crystal & system & method & remark & initial-state ΔBE(In 1s) vs. the In mean in the defect-free film [eV] & defect-induced initial-state shift in the In 1s binding energy of the same atom [eV] \\
\hline
amorphous oxide with a metal composition of In:Ga:Zn = 2:3:1 & In atom (bonded to 5 O; to 6 O without the defect; 2.54 Å from the defect) at an O vacancy (charge +2; the missing O was bonded to 1 In, 2 Ga and 1 Zn; nearest metals Zn at 2.2 Å, Ga at 2.3 Å, Ga at 2.3 Å, In at 2.5 Å and Ga at 3.3 Å) & r²SCAN & not checked against measurements; a learned potential made the glass; includes a lasting rearrangement of the glass; without the cell's charged background, about 0.2 eV higher per unit of positive charge; with the core hole its sign may differ & 0.16 & 0.40 \\
a-In-Ga-O (cation ratio In:Ga = 3:1) & In atom (bonded to 4 O; 2.73 Å from the defect) at an O vacancy holding two H (charge +2; as one H on metal and a hydroxyl; the missing O was bonded to 3 In and 1 Ga; nearest metals Ga at 2.0 Å, In at 2.1 Å, In at 2.2 Å, In at 2.4 Å and In at 3.6 Å) & r²SCAN & not checked against measurements; a learned potential made the glass; without the cell's charged background, about 0.2 eV higher per unit of positive charge; with the core hole its sign may differ & 0.39 & 0.18 \\
amorphous oxide with a metal composition of In:Ga:Zn = 10:1:1 & In atom (bonded to 5 O; 3.28 Å from the defect) at interstitial H (charge -1; as H on metal; nearest metals In at 1.8 Å, Zn at 2.7 Å, In at 2.9 Å, In at 3.3 Å and Ga at 3.3 Å) & r²SCAN & not checked against measurements; a learned potential made the glass; the structure isn't a minimum in HSE06; usually not the lowest form at this charge; without the cell's charged background, about 0.2 eV higher per unit of positive charge; with the core hole its sign may differ & -0.12 & 0.04 \\
amorphous oxide with a metal composition of In:Ga:Zn = 4:1:1 & In atom (bonded to 6 O; 3.53 Å from the defect) at an O vacancy (charge 0; the missing O was bonded to 2 In and 1 Ga; nearest metals Ga at 1.6 Å, In at 1.8 Å, In at 2.5 Å, In at 3.3 Å and In at 3.5 Å) & r²SCAN & not checked against measurements; a learned potential made the glass; with the core hole its sign may differ & -0.15 & -0.12 \\